First-principles data

We ran r²SCAN+rVV10 on a zero-bias junction of FE HfO2(001) (Pca2_1) with B-terminated TiB2(0001) on both sides (8 cation planes thick, AlB2-type TiB2 strained to fit the film, abrupt single-domain model, polarization counted from cubic fluorite, at the interface that the polarization points away from) (remark: not checked against measurements) and found that its areal density of contacts from the film's O to the electrode's B is 11.5 per nm², its shortest length of contacts from the film's O to the electrode's B is 1.46 Å, its mean length of contacts from the film's O to the electrode's B is 1.50 Å, its areal density of contacts from the film's Hf to the electrode's B is 19.1 per nm², its shortest length of contacts from the film's Hf to the electrode's B is 2.67 Å and its mean length of contacts from the film's Hf to the electrode's B is 2.88 Å.